We ran transition-state theory on optB88-vdW//r2SCAN+rVV10 on the reaction O-[C3H9Si]* + AlMe2(OiPr) → O-AlMe(OiPr)* + [C3H9Si]Me (AlMe2(OiPr) = isopropoxodimethylaluminium) at a full inhibitor layer of (dimethylamino)trimethylsilane (bound by SiMe3(NMe2) + H* → SiC3H9* + C2H7N; 2.8 per nm²), less one molecule per cell, on amorphous SiO$_{2}$ with 4.1 OH/nm² (10 Pa gas pressure, 1.45 nm² cell) (remark: not checked against measurements; one patch of a glass that a learned potential made; the slab has a lower form; with estimated vibrations) and found that its log10 of the rate constant of the reaction from the adsorbed state in s⁻¹ (250 °C) is -3.5. When the reaction HCOOH → O2CH* + H* (by O-H scission, opening one of the surface's Si-N bonds) on amorphous Si$_{3}$N$_{4}$, surface groups: 4.3 NH$_{2}$/nm² + 4.3 NH/nm² (10 Pa gas pressure, 1.16 nm² cell) is calculated with transition-state theory on optB88-vdW//r2SCAN+rVV10 (remark: r2SCAN+rVV10 missed its lab check on sticking probabilities; its edge-sharing tetrahedra may be unusually reactive; one patch of a glass that a learned potential made; the saddle may be that of another motion; the slab has a lower form; with estimated vibrations), the log10 of the rate constant of the reaction from the adsorbed state in s⁻¹ (250 °C) is 9.6. We ran transition-state theory on HSE06-D3(BJ)//r2SCAN+rVV10 on the reaction CF3C2H4SH → C3H4F3S* + H* (by S-H scission) on amorphous Al$_{2}$O$_{3}$ with 7.2 OH/nm² (10 Pa gas pressure, 1.11 nm² cell) (remark: r2SCAN+rVV10 missed its lab check on sticking probabilities; a lower path may exist; one patch of a glass that a learned potential made; the slab has a lower form; with estimated vibrations) and found that its log10 of the rate constant of the reaction from the adsorbed state in s⁻¹ (250 °C) is 3.3.